Crystal	System	Functional	Shortest bond from adsorbate C to surface Rh [Å]	C-C bond length within the adsorbate [Å]	C-H bond length within the adsorbate [Å]
CHCHC adsorbed on Rh(111) with an N precoverage of 4.0 nm⁻²	1.01 nm² cell	rev-vdW-DF2	1.95	1.43	1.10